First-principles data

formula; space group; case; functional; average DOS within approximately ±0.4 eV of the Fermi level [states/eV per atom]
NbPd6Zn; P4/mmm; neutral Pd vacancy (next to 4 Nb and 8 Pd), 32-atom cell; DFT (PBEsol); 0.520
ScIBr; P2₁/m, monoclinic; -; DFT-LDA; 0.730
ZrNbSn₂S₈; Pm, monoclinic; In_Sn (site 2 of 2), 1 in 8; DFT-LDA; 0.218
Cu3Au-type PdCu₃; -; Ir_Pd, 1 in 8; DFT-LDA; 0.482